Crystal	Space group	Functional	Remark	Energy of formation [eV/atom]	measured
LiCu2VS3Se	Cm	DFT-PBEsol	-	-0.76	-
monoclinic ordered BiTeI$_{0.75}$Cl$_{0.25}$	Cm, #8	rVV10	-	-0.56	-
SrMg3S4	P4/mmm	r2SCAN+D3(BJ)	-	-1.84	-
HfAuAgZn	F-43m	WC	-	-0.32	-
monoclinic ordered Ba$_{0.25}$Sr$_{0.75}$AuSb	C2/m, #12	DFT (LDA)	doubtful: it includes the strain energy of another functional's geometry	-0.90	-
rhombohedral HgO	R3m, #160	DFT (LDA)	doubtful: it includes the strain energy of another functional's geometry	-0.42	HgO (red, Pnma): formation enthalpy = -21.6 kcal/mol (298 K)
tetragonal Al$_4$AsS$_3$	I4/mmm, #139	DFT (LDA)	-	-0.68	-
CrAu3	Pm-3m	hybrid DFT (HSE06)	doubtful: it includes the strain energy of another functional's geometry	-0.12	-
tetragonal BaLi$_2$Se$_2$	I4/mmm, #139	DFT-PBEsol	-	-1.57	-
rhombohedral Nb$_2$TaV$_3$	R$\bar{3}$m, #166	SevenNet-0 (machine-learned potential)	-	0.06	-
trigonal ordered ZnSe$_{0.375}$Te$_{0.625}$	P3m1, #156	BLYP	doubtful: it includes the strain energy of another functional's geometry	-0.58	-
orthorhombic Pb$_2$HgSnS$_4$	Pmm2, #25	hybrid DFT (HSE06)	doubtful: it includes the strain energy of another functional's geometry	-0.36	-
rhombohedral PbZrO$_3$	R$\bar{3}$, #148	DFT (r2SCAN)	-	-2.68	-
tetragonal MgLaNiSi$_2$	I$\bar{4}$m2, #119	DFT-PBEsol	-	-0.60	-
rhombohedral CaCdO$_2$	R$\bar{3}$m, #166	RPA@r2SCAN	-	-2.27	-
tetragonal CaCdSi$_2$N$_4$	I$\bar{4}$, #82	RPA@r2SCAN	-	-1.00	-